compound, system, theory, remark, result
amorphous InGaZnO4 (cooled at 3 K/ps), "O atom (bonded to 2 In, 1 Ga and 1 Zn; 2.73 Å from the defect) at interstitial H (charge +1; as a hydroxyl; nearest metals Zn at 2.3 Å, Zn at 2.4 Å, Zn at 2.5 Å, Ga at 2.6 Å and In at 2.9 Å)", r2SCAN, "not checked against measurements; a learned potential made the glass; includes a lasting rearrangement of the glass; without the cell's charged background, about 0.2 eV higher per unit of positive charge; with the core hole its sign may differ", "initial-state O 1s binding energy relative to the average for oxygen in the defect-free film -0.43 eV; O 1s binding energy shift in the initial-state approximation, relative to the same atom without the defect 0.14 eV"
bare TiN(100) modified by O replacing N (2.8 per square nanometre), "recoil ejection of TiO from the surface, outward-normal kick to the whole TiO group incl. shared ligands, 3 Ti-N, 1 Ti-O and 4 O-Ti bonds to the surface, Ti 0.22 Å below the highest atom, 0.71 nm² cell, 0 K, one trajectory, 11.07 eV recoil", r²SCAN molecular dynamics, -, instantaneous restoring force experienced by the TiO moiety at time 9.24 fs 2.97 eV/Å; instantaneous restoring force experienced by the TiO moiety at time 19.42 fs 4.06 eV/Å; instantaneous restoring force experienced by the TiO moiety at time 30.68 fs 4.53 eV/Å; instantaneous restoring force experienced by the TiO moiety at time 43.76 fs 2.98 eV/Å; instantaneous restoring force experienced by the TiO moiety at time 59.07 fs 1.93 eV/Å; instantaneous restoring force experienced by the TiO moiety at time 78.57 fs 1.63 eV/Å
amorphous In-Ga-Zn-O (In:Ga:Zn = 1:2:1), "In atom (bonded to 6 O; 2.79 Å from the defect) at an O vacancy holding two H (charge +2; as one H on metal and a hydroxyl; the missing O was bonded to 2 Ga and 1 Zn; nearest metals Ga at 1.6 Å, Zn at 2.7 Å, Ga at 2.8 Å, Ga at 2.8 Å and Ga at 3.1 Å)", r2SCAN, "not checked against measurements; a learned potential made the glass; without the cell's charged background, about 0.2 eV higher per unit of positive charge; with the core hole its sign may differ", "initial-state In 1s binding energy relative to the average for indium in the defect-free film 0.23 eV; In 1s binding energy shift in the initial-state approximation, relative to the same atom without the defect 0.54 eV"
baddeleyite-type HfO2, "substitutional magnesium on the hafnium site paired with a copper interstitial defect, charge 0, spin 1/2, about C1 symmetry, nucleus: O with 1 Cu at 1.93 Å and 3 Hf at 2.12 to 2.19 Å, 1.93 Å from the atom with the most spin", HSE06, -, oxygen-17 hyperfine interaction tensor eigenvalue closest to zero -15.8 MHz; ¹⁷O HFC principal value Aii (second largest in magnitude) -16.0 MHz; ¹⁷O HFC principal value Aii (greatest in magnitude) -59.4 MHz; core correction A1c to the ¹⁷O Fermi-contact hyperfine coupling 11.4 MHz
amorphous In-Ga-Zn-O (In:Ga:Zn = 4:1:1), "In atom (with a share of the trapped electrons; neighbours O at 2.15, 2.18, 2.24, 2.27 and 2.30 Å; nearest metal In at 2.86 Å; 3.89 Å from the defect) at interstitial H (charge -1; as a hydroxyl; nearest metals Zn at 2.4 Å, In at 2.6 Å, In at 2.7 Å, In at 3.0 Å and In at 3.3 Å)", HSE06 on r²SCAN geometries, "such values missed their lab check, which had only other elements; a learned potential made the glass; metals trap two of the electrons, and in HSE06 such forms are almost never as stable as charge +1; includes a lasting rearrangement of the glass; the sign means little, as η is near 1", ¹¹⁵In C_Q 72 MHz; EFG tensor asymmetry 0.80
single Cu adatom on monolayer WSe2 under 3% of biaxial tension, -, rev-vdW-DF2, the same calculation in r2SCAN+rVV10 missed its lab check on barriers, "ΔE_hop, easy direction 0.180 eV"
gaseous TiCl(OH)3, name: chlorotrihydroxotitanium, binary-encounter-Bethe (BEB) theory on G0W0 levels//ωB97X-D3(BJ), not checked against measurements, maximum total electron ionization cross section σ_max 13.1 Å²; incident electron energy at maximum ionization cross section 84 eV
amorphous In-Ga-Zn-O (In:Ga:Zn = 1:3:2), "Ga atom (bonded to 4 O; 3.12 Å from the defect) at an O vacancy holding two H (charge +2; as one H on metal and a hydroxyl; the missing O was bonded to 1 Ga and 3 Zn; nearest metals Zn at 1.8 Å, Zn at 1.9 Å, Ga at 2.2 Å, Zn at 2.9 Å and Ga at 3.3 Å)", r2SCAN, such values missed their lab check; a learned potential made the glass, ⁷¹Ga C_Q 11.2 MHz; EFG tensor asymmetry 0.30